DFT results

HSE06 hybrid DFT run on Ti2SiGe (P2/m) (remark: without LO-TO splitting) finished: highest zone-center phonon = 354 cm⁻¹
PET-OMAD-S (machine-learned potential) run on xenotime YPO4 (I41/amd) finished: shear modulus (Hill average) = 65.32 GPa, Young's modulus (Hill average) = 170.0 GPa, elastic constant C11 = 262.3 GPa, elastic constant C12 = 32.81 GPa, elastic constant C13 = 94.13 GPa, elastic constant C33 = 356.9 GPa
HSE06+D3(BJ) run on BiSbSeTe2 (P2/m) finished: calculated band gap = 0.2 eV
DFT (PBEsol) run on sodium gold telluride (NaAuTe) (F-43m) finished: formation energy = -0.4 eV per atom